Crystal	System	Theory	Remark	Result
Ru(PF₂)(PF₃)* → Ru(PF₃)* + PF₂* on Ru(0001)	-	r²SCAN+rVV10//rev-vdW-DF2	this method puts whole depositions too far uphill; a bond is so stretched that an adsorbate may be little more than its pieces; a ligand is bound by another atom than usual	ΔE_rxn (species adsorbed separately) -0.03 eV
bare Mo(110)	reaction MoO2Cl2 → MoO2Cl* + Cl* at a full inhibitor layer of methoxytrimethylsilane (bound by SiMe3(OMe) → SiC4H11O* + ½ H2; 2.6 per nm²), 1.54 nm² cell	r²SCAN+rVV10	not checked against measurements	ΔE, separated reactants → adsorbed products -4.89 eV